{"compound": "Ti(N(CH3)2)4 adsorbate on Si/Ti-terminated Ti5Si3(0001)", "method": "rev-vdW-DF2", "shortest bond from adsorbate Ti to surface Ti [Å]": 3.03, "shortest bond from adsorbate N to surface Ti [Å]": 2.15, "longest Ti-N bond length within the adsorbate [Å]": 2.10, "longest C-N bond length within the adsorbate [Å]": 1.49}